DFT results

| Formula | Symmetry | Method | Remark | Energy of mixing ΔE_mix (reference states: BaO and SrO, both in space group Fm-3m) [meV atom⁻¹] |
|---|---|---|---|---|
| BaSrO2 | P4/mmm | optB88-vdW | doubtful: the cell and its end members may not have kept one structure | 53.29 |